{"compound": "ordered Zr0.5Ti0.5SnS4", "system": "2D form", "method": "RPBE", "remark": "doubtful: it includes the strain energy of another functional's geometry", "enthalpy of mixing from the two-dimensional end members TiSnS4 and ZrSnS4 of the same structure type [meV atom⁻¹]": 3.062}